Relaxed structures from a DFT study of the aqueous cleavage of the Zn-O bond of Zn(OH)(H2O)2-OGa(OH)2(H2O) (a cluster model of an oxide of In, Ga, Zn or Sn, such as IGZO or ITO) by HF2⁻; 3 further explicit waters

They can include metastable forms and fragments. Learned potentials proposed many of the starting structures.

An intermediate (2 F, 1 Ga, 16 H, 10 O and 1 Zn atoms, charge -1, singlet), relaxed in B3LYP-D4 in a continuum of water:
30
pbc="F F F"
O 0.33 -2.792 1.694
Ga -0.657 -2.598 0.122
O 0.395 -2.718 -1.421
O -2.132 -3.69 -0.051
O -1.03 -0.76 0.22
Zn 0.524 0.68 0.207
O 1.937 -0.597 -0.909
O -0.827 1.955 1.378
O 1.214 -0.304 2.023
F 1.988 2.041 0.374
F -0.227 1.364 -1.579
O -2.442 2.465 -0.806
O -0.591 -0.748 -3.194
O 1.035 3.962 1.776
H 0.972 -3.516 1.648
H 0.707 -3.609 -1.636
H 1.483 -1.438 -1.191
H -2.616 -3.763 0.786
H 2.174 -0.147 -1.734
H -0.318 2.762 1.628
H -1.518 2.261 0.745
H 2.181 -0.269 2.078
H 0.98 -1.277 1.974
H -1.678 -0.484 -0.443
H -2.487 3.386 -1.102
H -1.622 2.089 -1.23
H -0.459 0.036 -2.609
H -0.272 -1.503 -2.654
H 1.518 3.262 1.248
H 1.439 3.948 2.657

An intermediate (2 F, 1 Ga, 16 H, 10 O and 1 Zn atoms, charge -1, singlet), relaxed in B3LYP-D4 in a continuum of water:
30
pbc="F F F"
O 0.281 -2.834 1.791
Ga -1.011 -2.317 0.548
O -0.228 -2.314 -1.149
O -2.544 -3.321 0.739
O -1.223 -0.474 0.881
Zn 0.406 0.847 0.831
O 1.309 -0.101 -0.887
O -0.836 2.08 -0.484
O 1.446 -0.483 2.177
F 1.843 2.212 0.902
F 0.331 1.526 -2.707
O -0.556 1.873 2.536
O -1.375 -0.564 -3.005
O 2.239 3.126 -1.564
H -0.105 -3.22 2.591
H 0.072 -3.184 -1.45
H 0.864 -0.972 -1.049
H -3.181 -3.137 0.032
H 1.046 0.463 -1.66
H -0.725 3.021 -0.282
H -0.459 1.957 -1.404
H 2.386 -0.552 1.954
H 1.079 -1.414 2.106
H -1.936 -0.08 0.357
H -1.144 1.274 3.024
H 0.087 2.185 3.193
H -0.77 0.211 -2.944
H -1.001 -1.215 -2.37
H 1.585 2.599 -2.073
H 2.119 2.808 -0.634

The products' complex (2 F, 1 Ga, 16 H, 10 O and 1 Zn atoms, charge -1, singlet), relaxed in B3LYP-D4 in a continuum of water:
30
pbc="F F F"
O 1.311 0.123 2.069
Ga -0.377 -0.342 2.741
O -0.303 -0.117 4.581
O -0.921 -2.056 2.24
O -1.49 0.841 1.824
Zn 0.867 0.846 -1.509
O 1.308 2.075 0.248
O 1.513 -0.884 -0.428
O -1.124 0.786 -0.808
F -1.928 -1.375 -2.006
F 2.599 1.214 -2.343
O 0.202 -0.493 -3.103
O 0.164 2.658 -2.611
O -0.432 -2.758 -0.35
H 2.026 0.014 2.713
H -1.048 -0.551 5.021
H 1.361 1.453 1.026
H -0.575 -2.735 2.839
H 2.191 2.468 0.168
H 0.837 -1.615 -0.459
H 1.543 -0.621 0.528
H -1.553 -0.035 -1.172
H -1.258 0.778 0.182
H -2.425 0.672 2.013
H -0.667 -0.894 -2.79
H -0.004 -0.014 -3.92
H 0.696 2.784 -3.413
H -0.753 2.592 -2.922
H -1.079 -2.289 -0.94
H -0.682 -2.525 0.58

The reactants' complex (2 F, 1 Ga, 16 H, 10 O and 1 Zn atoms, charge -1, singlet), relaxed in B3LYP-D4 in a continuum of water:
30
pbc="F F F"
O -1.804 -2.255 -1.162
Ga -2.009 -0.422 -1.484
O -2.687 0.02 -3.146
O -3.043 0.402 -0.162
O -0.259 0.159 -1.179
Zn 0.61 -0.058 0.677
O 0.048 -2.14 0.776
O 1.162 2.02 0.745
O -1.204 0.43 1.794
F 0.756 2.546 -1.706
F -0.697 -1.702 3.247
O 2.502 -0.515 -0.203
O 1.452 -0.456 2.644
O 2.838 1.141 -2.284
H -2.646 -2.703 -0.998
H -2.234 -0.467 -3.851
H -0.688 -2.298 0.124
H -3.906 -0.022 -0.045
H -0.348 -2.195 1.685
H 0.544 2.514 1.305
H 1.007 2.352 -0.197
H -1.261 -0.344 2.411
H -1.987 0.387 1.181
H -0.026 1.059 -1.513
H 3.233 -0.405 0.424
H 2.703 0.096 -0.968
H 0.685 -0.951 3.068
H 1.568 0.353 3.164
H 3.628 1.699 -2.231
H 2.064 1.754 -2.115
